Calculated properties

CuKC2 in P4/mmm, tetragonal by AFQMC -> cohesive energy 4.664 eV/atom